Crystal  Space group  Case  Functional  Remark  Energy relative to the R3m (form 1) phase [meV per atom]
15R-ZnS  R3m  started as R3m (form 2)  PW91  doubtful: it includes the strain energy of another functional's geometry  0.82